r²SCAN run on CuRh4Ca2Sb3 (space group P-4m2) finished: unscreened Drude plasma energy = 3.68 eV, lowest unscreened intraband plasma energy over electric-field directions = 3.42 eV, energy of the lowest plasmon mode = 14.31 eV, LSPR quality factor −ε′/ε″ (λ = 633 nm) = 0.26, absorptance averaged over the solar spectrum in the opaque limit = 42 %, daylight transmittance of a 10 nm film = 32 %
r²SCAN run on Ir4RuW5 (space group P4/mmm) finished: unscreened Drude plasma energy = 6.88 eV, lowest unscreened intraband plasma energy over electric-field directions = 4.97 eV, energy of the lowest plasmon mode = 14.49 eV, absorptance averaged over the solar spectrum in the opaque limit = 37 %, daylight transmittance of a 10 nm film = 14 %, spectral width of the hyperbolic regime = 0.00 eV
r²SCAN run on MgAg3Zn3 (space group P63/m) finished: unscreened Drude plasma energy = 7.07 eV, lowest unscreened intraband plasma energy over electric-field directions = 6.39 eV, energy of the lowest plasmon mode = 9.21 eV, LSPR quality factor −ε′/ε″ (λ = 633 nm) = 1.8, absorptance averaged over the solar spectrum in the opaque limit = 21 %, daylight transmittance of a 10 nm film = 33 %
r²SCAN run on Zn8Au3Pt (space group Fmmm) finished: unscreened Drude plasma energy = 7.47 eV, lowest unscreened intraband plasma energy over electric-field directions = 6.33 eV, energy of the lowest plasmon mode = 11.51 eV, LSPR quality factor −ε′/ε″ (λ = 633 nm) = 1.5, absorptance averaged over the solar spectrum in the opaque limit = 20 %, daylight transmittance of a 10 nm film = 29 %
r²SCAN run on Au2Pd9Sb (space group P4/mmm) finished: unscreened Drude plasma energy = 3.31 eV, energy of the lowest plasmon mode = 21.37 eV, LSPR quality factor −ε′/ε″ (λ = 633 nm) = 0.54, absorptance averaged over the solar spectrum in the opaque limit = 32 %, daylight transmittance of a 10 nm film = 25 %, spectral width of the hyperbolic regime = 0.00 eV
r²SCAN run on Pd2EuSi2 (space group I4/mmm) finished: unscreened Drude plasma energy = 4.10 eV, lowest unscreened intraband plasma energy over electric-field directions = 3.95 eV, energy of the lowest plasmon mode = 15.04 eV, LSPR quality factor −ε′/ε″ (λ = 633 nm) = 0.99, absorptance averaged over the solar spectrum in the opaque limit = 37 %, daylight transmittance of a 10 nm film = 49 %
r²SCAN run on YPdPtIn (space group P-3m1) finished: unscreened Drude plasma energy = 4.77 eV, lowest unscreened intraband plasma energy over electric-field directions = 3.64 eV, energy of the lowest plasmon mode = 12.04 eV, LSPR quality factor −ε′/ε″ (λ = 633 nm) = 0.36, absorptance averaged over the solar spectrum in the opaque limit = 38 %, daylight transmittance of a 10 nm film = 39 %
r²SCAN run on Y4InC2S (space group P-6m2) finished: unscreened Drude plasma energy = 2.74 eV, lowest unscreened intraband plasma energy over electric-field directions = 0.18 eV, energy of the lowest plasmon mode = 13.60 eV, absorptance averaged over the solar spectrum in the opaque limit = 60 %, daylight transmittance of a 10 nm film = 46 %, spectral width of the hyperbolic regime = 0.28 eV
r²SCAN run on Ho2Mo2C3 (space group C2/m) finished: unscreened Drude plasma energy = 3.04 eV, lowest unscreened intraband plasma energy over electric-field directions = 2.43 eV, energy of the lowest plasmon mode = 18.04 eV, LSPR quality factor −ε′/ε″ (λ = 633 nm) = 0.05, absorptance averaged over the solar spectrum in the opaque limit = 48 %, daylight transmittance of a 10 nm film = 33 %
r²SCAN run on TaPt8Ga2 (space group C2/m) finished: unscreened Drude plasma energy = 3.10 eV, lowest unscreened intraband plasma energy over electric-field directions = 2.86 eV, absorptance averaged over the solar spectrum in the opaque limit = 42 %, daylight transmittance of a 10 nm film = 16 %, spectral width of the hyperbolic regime = 0.00 eV, average interband ε₂ between 800 and 2500 nm = 41
r²SCAN run on AuFe4Nb (space group F-43m) finished: unscreened Drude plasma energy = 3.47 eV, LSPR quality factor −ε′/ε″ (λ = 633 nm) = 0.00, absorptance averaged over the solar spectrum in the opaque limit = 39 %, daylight transmittance of a 10 nm film = 18 %, average interband ε₂ between 800 and 2500 nm = 52
r²SCAN run on Zr6P5 (space group C2/m) finished: unscreened Drude plasma energy = 2.76 eV, lowest unscreened intraband plasma energy over electric-field directions = 2.66 eV, energy of the lowest plasmon mode = 18.44 eV, LSPR quality factor −ε′/ε″ (λ = 633 nm) = 0.26, absorptance averaged over the solar spectrum in the opaque limit = 43 %, daylight transmittance of a 10 nm film = 29 %
r²SCAN run on Zn2IrMn (space group I4/mmm) finished: unscreened Drude plasma energy = 6.18 eV, lowest unscreened intraband plasma energy over electric-field directions = 5.74 eV, energy of the lowest plasmon mode = 15.89 eV, absorptance averaged over the solar spectrum in the opaque limit = 42 %, daylight transmittance of a 10 nm film = 21 %, spectral width of the hyperbolic regime = 0.00 eV
r²SCAN run on Rh3CaSi7 (space group R-3c) finished: unscreened Drude plasma energy = 2.73 eV, lowest unscreened intraband plasma energy over electric-field directions = 2.32 eV, energy of the lowest plasmon mode = 19.03 eV, absorptance averaged over the solar spectrum in the opaque limit = 52 %, daylight transmittance of a 10 nm film = 27 %, spectral width of the hyperbolic regime = 0.00 eV
r²SCAN run on PdHfSc2 (space group P4/mmm) finished: unscreened Drude plasma energy = 3.37 eV, lowest unscreened intraband plasma energy over electric-field directions = 2.20 eV, energy of the lowest plasmon mode = 13.07 eV, LSPR quality factor −ε′/ε″ (λ = 633 nm) = 0.60, absorptance averaged over the solar spectrum in the opaque limit = 39 %, daylight transmittance of a 10 nm film = 34 %
r2SCAN+rVV10 run on IrTeSe4 (space group C2/m) finished: unscreened Drude plasma energy = 3.32 eV, lowest unscreened intraband plasma energy over electric-field directions = 3.03 eV, energy of the lowest plasmon mode = 20.15 eV, absorptance averaged over the solar spectrum in the opaque limit = 49 %, daylight transmittance of a 10 nm film = 20 %, spectral width of the hyperbolic regime = 0.00 eV
r²SCAN run on Mg7Y (space group Fm-3m) finished: unscreened Drude plasma energy = 5.57 eV, energy of the lowest plasmon mode = 11.07 eV, LSPR quality factor −ε′/ε″ (λ = 633 nm) = 0.85, absorptance averaged over the solar spectrum in the opaque limit = 25 %, daylight transmittance of a 10 nm film = 29 %, average interband ε₂ between 800 and 2500 nm = 38
r²SCAN run on Ba2AgIn2 (space group C2/m) finished: unscreened Drude plasma energy = 2.22 eV, lowest unscreened intraband plasma energy over electric-field directions = 1.78 eV, energy of the lowest plasmon mode = 9.25 eV, LSPR quality factor −ε′/ε″ (λ = 633 nm) = 0.05, absorptance averaged over the solar spectrum in the opaque limit = 45 %, daylight transmittance of a 10 nm film = 25 %
r²SCAN run on Cu4Pd4Fe (space group I4/mmm) finished: unscreened Drude plasma energy = 5.75 eV, lowest unscreened intraband plasma energy over electric-field directions = 5.67 eV, LSPR quality factor −ε′/ε″ (λ = 633 nm) = 0.52, absorptance averaged over the solar spectrum in the opaque limit = 32 %, daylight transmittance of a 10 nm film = 21 %, spectral width of the hyperbolic regime = 0.00 eV
r²SCAN run on Pd3Ca (space group I4/mmm) finished: unscreened Drude plasma energy = 3.76 eV, lowest unscreened intraband plasma energy over electric-field directions = 2.74 eV, energy of the lowest plasmon mode = 8.75 eV, absorptance averaged over the solar spectrum in the opaque limit = 46 %, daylight transmittance of a 10 nm film = 27 %, spectral width of the hyperbolic regime = 0.00 eV
r²SCAN run on PdNi2Si2 (space group C2/m) finished: unscreened Drude plasma energy = 3.60 eV, lowest unscreened intraband plasma energy over electric-field directions = 2.96 eV, energy of the lowest plasmon mode = 20.09 eV, absorptance averaged over the solar spectrum in the opaque limit = 45 %, daylight transmittance of a 10 nm film = 25 %, spectral width of the hyperbolic regime = 0.00 eV
r²SCAN run on In3Ir2 (space group P-3m1) finished: unscreened Drude plasma energy = 5.38 eV, lowest unscreened intraband plasma energy over electric-field directions = 4.19 eV, energy of the lowest plasmon mode = 12.59 eV, LSPR quality factor −ε′/ε″ (λ = 633 nm) = 0.17, absorptance averaged over the solar spectrum in the opaque limit = 42 %, daylight transmittance of a 10 nm film = 38 %
r²SCAN run on Y2Pd2In (space group Cmmm) finished: unscreened Drude plasma energy = 4.35 eV, lowest unscreened intraband plasma energy over electric-field directions = 2.88 eV, energy of the lowest plasmon mode = 11.97 eV, LSPR quality factor −ε′/ε″ (λ = 633 nm) = 0.35, absorptance averaged over the solar spectrum in the opaque limit = 43 %, daylight transmittance of a 10 nm film = 37 %
r²SCAN run on Ni2ZnGa (space group P4/mmm) finished: unscreened Drude plasma energy = 6.56 eV, lowest unscreened intraband plasma energy over electric-field directions = 6.26 eV, energy of the lowest plasmon mode = 14.72 eV, LSPR quality factor −ε′/ε″ (λ = 633 nm) = 0.43, absorptance averaged over the solar spectrum in the opaque limit = 37 %, daylight transmittance of a 10 nm film = 41 %
r²SCAN run on GaCuHf (space group P6_3/mmc) finished: unscreened Drude plasma energy = 4.97 eV, lowest unscreened intraband plasma energy over electric-field directions = 4.80 eV, energy of the lowest plasmon mode = 14.38 eV, LSPR quality factor −ε′/ε″ (λ = 633 nm) = 0.02, absorptance averaged over the solar spectrum in the opaque limit = 49 %, daylight transmittance of a 10 nm film = 36 %
r²SCAN run on LaAgSi2 (space group P21/m) finished: unscreened Drude plasma energy = 2.81 eV, lowest unscreened intraband plasma energy over electric-field directions = 1.90 eV, energy of the lowest plasmon mode = 13.59 eV, absorptance averaged over the solar spectrum in the opaque limit = 47 %, daylight transmittance of a 10 nm film = 24 %, spectral width of the hyperbolic regime = 0.00 eV
r²SCAN run on InFe4Hf (space group F-43m) finished: unscreened Drude plasma energy = 2.85 eV, energy of the lowest plasmon mode = 16.60 eV, absorptance averaged over the solar spectrum in the opaque limit = 40 %, daylight transmittance of a 10 nm film = 24 %, average interband ε₂ between 800 and 2500 nm = 54
r²SCAN run on PdAgF5 (space group Immm) finished: unscreened Drude plasma energy = 2.91 eV, lowest unscreened intraband plasma energy over electric-field directions = 1.03 eV, energy of the lowest plasmon mode = 2.87 eV, transparency bandwidth above the plasmon resonance = 0.70 eV, absorptance averaged over the solar spectrum in the opaque limit = 62 %, daylight transmittance of a 10 nm film = 61 %
r2SCAN+rVV10 run on La6AsS5 (space group C2/m) finished: unscreened Drude plasma energy = 4.87 eV, lowest unscreened intraband plasma energy over electric-field directions = 4.79 eV, energy of the lowest plasmon mode = 2.05 eV, transparency bandwidth above the plasmon resonance = 0.00 eV, LSPR quality factor −ε′/ε″ (λ = 633 nm) = 0.45, absorptance averaged over the solar spectrum in the opaque limit = 44 %
r²SCAN run on In2MgBa (space group R-3m) finished: unscreened Drude plasma energy = 3.14 eV, lowest unscreened intraband plasma energy over electric-field directions = 2.78 eV, energy of the lowest plasmon mode = 9.73 eV, LSPR quality factor −ε′/ε″ (λ = 633 nm) = 0.35, absorptance averaged over the solar spectrum in the opaque limit = 44 %, daylight transmittance of a 10 nm film = 29 %
r²SCAN run on ordered Hf0.75Zr0.25 (space group P6_3/mmc) finished: unscreened Drude plasma energy = 4.04 eV, lowest unscreened intraband plasma energy over electric-field directions = 3.92 eV, energy of the lowest plasmon mode = 9.12 eV, absorptance averaged over the solar spectrum in the opaque limit = 41 %, daylight transmittance of a 10 nm film = 17 %, spectral width of the hyperbolic regime = 0.00 eV
r²SCAN run on SnAu2Pd3 (space group Cmmm) finished: unscreened Drude plasma energy = 5.38 eV, lowest unscreened intraband plasma energy over electric-field directions = 4.74 eV, LSPR quality factor −ε′/ε″ (λ = 633 nm) = 0.51, absorptance averaged over the solar spectrum in the opaque limit = 36 %, daylight transmittance of a 10 nm film = 32 %, spectral width of the hyperbolic regime = 0.00 eV